Computed values

Zr5Ni2Pt (space group I4/mcm) was studied in r2SCAN, where its unscreened plasma energy of the conduction electrons equals 2.12 eV, its minimum unscreened plasma energy over polarizations equals 1.55 eV, its energy of the lowest plasmon mode equals 16.07 eV, its −ε1/ε2 at 633 nm equals 0.21, its fraction of incident sunlight absorbed by an opaque specimen equals 38 % and its luminous transmittance T_lum for a 10 nm thin film equals 24 %.
In2AuPd9 (space group P4/mmm) was studied in r2SCAN, where its unscreened plasma energy of the conduction electrons equals 4.03 eV, its minimum unscreened plasma energy over polarizations equals 3.86 eV, its −ε1/ε2 at 633 nm equals 0.54, its fraction of incident sunlight absorbed by an opaque specimen equals 33 %, its luminous transmittance T_lum for a 10 nm thin film equals 28 % and its energy width ΔE of the hyperbolic window equals 0.00 eV.